With r2SCAN ΔSCF on r2SCAN+rVV10 geometries, we obtain for a C atom (in C5HCuF6O2; bonded to O and 2 C; one of 2 alike) of the adsorbed product of the step O-H* + Cu(hfac)2 → O-Cu(hfac)* + Hhfac on α-cristobalite SiO2(101) with 4.9 single silanols per nm² (coverage 0.61 per nm²) (remark: not checked against measurements; the product may have lower forms; less sure, as electrons probably drifted into a level that the hole pulls down) a C 1s binding energy shift relative to C bonded to 4 H in gas-phase CH4 of 2.91 eV and a C 1s core-level shift minus its initial-state part, relative to C bonded to 4 H in gas-phase CH4 of -2.17 eV.